Computed values

alpha-Al2O3, aluminum vacancy, charge -1, spin 1, about C1 symmetry, nucleus: Al with 6 O at 1.83 to 1.99 Å, 1.93 Å from the atom with the most spin by HSE06 hybrid DFT (remark: the isotropic part lacks core polarization) -> smallest-magnitude principal value of the ²⁷Al hyperfine tensor -10.7 MHz, principal ²⁷Al hyperfine coupling of second-largest magnitude -12.5 MHz, aluminum-27 A-tensor principal value with the largest magnitude -12.8 MHz
wurtzite AlN [P63mc], Si on N's site, charge +1, spin 1, about Cs symmetry, nucleus: Al with 4 N at 1.86 to 2.27 Å and 1 Si at 2.41 Å, 2.41 Å from the atom with the most spin by HSE06 hybrid DFT (remark: the isotropic part lacks core polarization) -> smallest-magnitude principal value of the ²⁷Al hyperfine tensor 6.89 MHz, principal ²⁷Al hyperfine coupling of second-largest magnitude -14.3 MHz, aluminum-27 A-tensor principal value with the largest magnitude -14.5 MHz